When a neutral vacant O site (Va_{O}) in CoCrO4 (Cmcm) (8f site at (0, 0.25, 0.04), O-rich conditions) is calculated with r²SCAN+U, the energy of formation is 3.21 eV.
When a neutral vacant P site (Va_{P}) in parsonsite (Pb2UO2(PO4)2) (2i site at (0.13, 0.97, 0.18), P-rich conditions) is calculated with r2SCAN, the energy of formation is 11.28 eV.
When a neutral vacant Fe site (Va_{Fe}) in Heusler Co2FeSi (in the iron-rich limit) is calculated with r2SCAN, the energy of formation is 1.13 eV.
We ran r2SCAN on a neutral B vacancy in TaMo2B2 (P4/mbm) (B-rich) and found that its energy of formation is 1.16 eV.
We ran r²SCAN+rVV10 on a neutral vacant Se site (Va_{Se}) in ordered Mg0.5Hg0.5Se (R3m) (3a position, fractional coordinates 0, 0, 0.88, selenium-rich environment) and found that its energy of formation is 1.80 eV.
We ran r2SCAN on a neutral vacant Mg site (Va_{Mg}) in EuMgSi (Pnma) (in the magnesium-rich limit) and found that its energy of formation is 1.39 eV.
When a neutral Sc vacancy in Heusler ScNi2Sn (Fm-3m) (Sc-rich) is calculated with r2SCAN, the energy of formation is 1.76 eV.
When a neutral vacant Ba site (Va_{Ba}) in monoclinic BaSi2O5 (8f site at (0.16, 0.45, 0.44), Ba-rich conditions) is calculated with r2SCAN, the energy of formation is 11.75 eV.
When a neutral S vacancy in FeMo3S4 (P-1) (site 2i at 0.14 0.72 0.89, S-rich) is calculated with r2SCAN, the energy of formation is 3.49 eV.
We ran r2SCAN on a neutral vacant La site (Va_{La}) in LaBiO4 (P2_1/c) (in the lanthanum-rich limit) and found that its energy of formation is 13.86 eV.
We ran r2SCAN on a neutral vacant Pd site (Va_{Pd}) in PdAl2 (Fm-3m) (in the palladium-rich limit) and found that its energy of formation is 2.94 eV.
We ran r2SCAN on a neutral vacant Pd site (Va_{Pd}) in full-Heusler YPd2Sb (in the palladium-rich limit) (remark: Another defect let the crystal relax to a form that is 12 meV per atom lower, so the crystal is unstable at 0 K) and found that its energy of formation is -0.02 eV.
We ran r2SCAN on a neutral vacant O site (Va_{O}) in Ca3Sc2Si3O12 (Ia-3d) (in the oxygen-rich limit) and found that its energy of formation is 6.48 eV.
We ran r²SCAN+U on a neutral vacant Mn site (Va_{Mn}) in Ba2MnO3 (C2/c) (in the manganese-rich limit) and found that its energy of formation is 2.90 eV.
When a neutral vacant vanadium site (Va_{V}) in sulvanite-type Cu3VTe4 (in the vanadium-rich limit) is calculated with r²SCAN+rVV10, the energy of formation is 3.51 eV.
We ran r2SCAN on a neutral vacant Ge site (Va_{Ge}) in Ta5Ge3 (I4/mcm) (4a position, fractional coordinates 0, 0, 0.25, germanium-rich environment) and found that its energy of formation is 2.05 eV.